Calculated properties

orthorhombic N1 Pd1 Zr2 in Cmcm was studied in PBEsol, where its lowest plasma frequency of any direction equals 3.47 eV, its highest plasma frequency of any direction equals 4.71 eV, its root-mean-square Fermi velocity equals 3.16 10⁵ m/s, its resistivity times mean free path equals 10.9 10⁻¹⁶ Ω m², its resistivity times mean free path, along the best axis equals 8.5 10⁻¹⁶ Ω m² and its resistivity times mean free path, along the worst axis equals 13.6 10⁻¹⁶ Ω m². hexagonal As1 Co2 Sb1 in P-6m2 was studied in r2SCAN, where its lowest plasma frequency of any direction equals 4.21 eV, its highest plasma frequency of any direction equals 5.93 eV, its root-mean-square Fermi velocity equals 5.32 10⁵ m/s, its resistivity times mean free path equals 9.2 10⁻¹⁶ Ω m², its resistivity times mean free path, along the best axis equals 7.7 10⁻¹⁶ Ω m² and its resistivity times mean free path, along the worst axis equals 15.1 10⁻¹⁶ Ω m². Within r2SCAN+rVV10, RuGa2 in I4/mmm is found to have a lowest plasma frequency of any direction of 1.58 eV, a highest plasma frequency of any direction of 1.85 eV, a root-mean-square Fermi velocity of 3.77 10⁵ m/s, a resistivity times mean free path of 80.6 10⁻¹⁶ Ω m², a resistivity times mean free path, along the best axis of 68.5 10⁻¹⁶ Ω m² and a resistivity times mean free path, along the worst axis of 88.3 10⁻¹⁶ Ω m². Within r2SCAN, LaPd2P2 in I4/mmm is found to have a lowest plasma frequency of any direction of 4.08 eV, a highest plasma frequency of any direction of 4.70 eV, a root-mean-square Fermi velocity of 6.56 10⁵ m/s, a resistivity times mean free path of 17.9 10⁻¹⁶ Ω m², a resistivity times mean free path, along the best axis of 15.6 10⁻¹⁶ Ω m² and a resistivity times mean free path, along the worst axis of 19.3 10⁻¹⁶ Ω m². C49 TiSi2 was studied in r2SCAN, where its lowest plasma frequency of any direction equals 2.30 eV, its highest plasma frequency of any direction equals 3.77 eV, its root-mean-square Fermi velocity equals 4.83 10⁵ m/s, its resistivity times mean free path equals 23.0 10⁻¹⁶ Ω m², its resistivity times mean free path, along the best axis equals 18.2 10⁻¹⁶ Ω m² and its resistivity times mean free path, along the worst axis equals 41.5 10⁻¹⁶ Ω m². Within r2SCAN, hexagonal Ge1 Sr1 Zn1 in P63/mmc is found to have a lowest plasma frequency of any direction of 0.74 eV, a highest plasma frequency of any direction of 1.62 eV, a root-mean-square Fermi velocity of 3.47 10⁵ m/s, a resistivity times mean free path of 111.0 10⁻¹⁶ Ω m², a resistivity times mean free path, along the best axis of 85.4 10⁻¹⁶ Ω m² and a resistivity times mean free path, along the worst axis of 277.9 10⁻¹⁶ Ω m². Within PBEsol, Ni3P in Pnma is found to have a lowest plasma frequency of any direction of 2.43 eV, a highest plasma frequency of any direction of 4.17 eV, a root-mean-square Fermi velocity of 2.65 10⁵ m/s, a resistivity times mean free path of 13.8 10⁻¹⁶ Ω m², a resistivity times mean free path, along the best axis of 8.2 10⁻¹⁶ Ω m² and a resistivity times mean free path, along the worst axis of 23.9 10⁻¹⁶ Ω m². Within PBE, monoclinic B1 Ir1 La1 in P21/c is found to have a lowest plasma frequency of any direction of 1.51 eV, a highest plasma frequency of any direction of 2.21 eV, a root-mean-square Fermi velocity of 3.20 10⁵ m/s, a resistivity times mean free path of 43.4 10⁻¹⁶ Ω m², a resistivity times mean free path, along the best axis of 36.3 10⁻¹⁶ Ω m² and a resistivity times mean free path, along the worst axis of 62.0 10⁻¹⁶ Ω m². hexagonal C1 I1 La2 in P63/mmc was studied in PBEsol, where its lowest plasma frequency of any direction equals 0.70 eV, its highest plasma frequency of any direction equals 3.51 eV, its root-mean-square Fermi velocity equals 4.05 10⁵ m/s, its resistivity times mean free path equals 24.5 10⁻¹⁶ Ω m², its resistivity times mean free path, along the best axis equals 16.6 10⁻¹⁶ Ω m² and its resistivity times mean free path, along the worst axis equals 461.9 10⁻¹⁶ Ω m². Within PBEsol, trigonal Ca3 N1 Na1 in P3m1 is found to have a lowest plasma frequency of any direction of 0.92 eV, a highest plasma frequency of any direction of 3.56 eV, a root-mean-square Fermi velocity of 4.46 10⁵ m/s, a resistivity times mean free path of 25.9 10⁻¹⁶ Ω m², a resistivity times mean free path, along the best axis of 18.0 10⁻¹⁶ Ω m² and a resistivity times mean free path, along the worst axis of 203.6 10⁻¹⁶ Ω m². Sc2Zr12Ni10Cu41 in P-6 was studied in r2SCAN, where its lowest plasma frequency of any direction equals 1.07 eV, its highest plasma frequency of any direction equals 1.51 eV, its plasma frequency along a equals 1.07 eV, its plasma frequency along b equals 1.07 eV, its plasma frequency along c equals 1.51 eV and its root-mean-square Fermi velocity equals 1.24 10⁵ m/s. Within PBE, hexagonal Ga1 Sn1 Sr1 in P63mc is found to have a lowest plasma frequency of any direction of 2.55 eV, a highest plasma frequency of any direction of 4.91 eV, a root-mean-square Fermi velocity of 6.73 10⁵ m/s, a resistivity times mean free path of 27.2 10⁻¹⁶ Ω m², a resistivity times mean free path, along the best axis of 14.3 10⁻¹⁶ Ω m² and a resistivity times mean free path, along the worst axis of 49.8 10⁻¹⁶ Ω m². Within r2SCAN, D022 NbPd3 is found to have a lowest plasma frequency of any direction of 3.61 eV, a highest plasma frequency of any direction of 4.93 eV, a root-mean-square Fermi velocity of 5.12 10⁵ m/s, a resistivity times mean free path of 13.4 10⁻¹⁶ Ω m², a resistivity times mean free path, along the best axis of 11.5 10⁻¹⁶ Ω m² and a resistivity times mean free path, along the worst axis of 19.6 10⁻¹⁶ Ω m². tetragonal Al1 Ga1 Ru1 in P4/mmm was studied in r2SCAN+rVV10, where its lowest plasma frequency of any direction equals 1.35 eV, its highest plasma frequency of any direction equals 1.82 eV, its root-mean-square Fermi velocity equals 2.56 10⁵ m/s, its resistivity times mean free path equals 64.5 10⁻¹⁶ Ω m², its resistivity times mean free path, along the best axis equals 47.1 10⁻¹⁶ Ω m² and its resistivity times mean free path, along the worst axis equals 79.2 10⁻¹⁶ Ω m². Within r2SCAN+rVV10, tetragonal Ac4 Sb1 Te7 in P-4m2 is found to have a lowest plasma frequency of any direction of 0.14 eV, a highest plasma frequency of any direction of 5.67 eV, a root-mean-square Fermi velocity of 13.77 10⁵ m/s, a resistivity times mean free path of 31.6 10⁻¹⁶ Ω m², a resistivity times mean free path, along the best axis of 21.1 10⁻¹⁶ Ω m² and a spin polarisation of the current, negative for the minority spin of 0.0 %. D03 Fe3Ge was studied in PBE, where its lowest plasma frequency of any direction equals 4.43 eV, its highest plasma frequency of any direction equals 4.43 eV, its root-mean-square Fermi velocity equals 3.08 10⁵ m/s, its resistivity times mean free path equals 8.7 10⁻¹⁶ Ω m², its resistivity times mean free path, along the best axis equals 8.7 10⁻¹⁶ Ω m² and its resistivity times mean free path, along the worst axis equals 8.7 10⁻¹⁶ Ω m².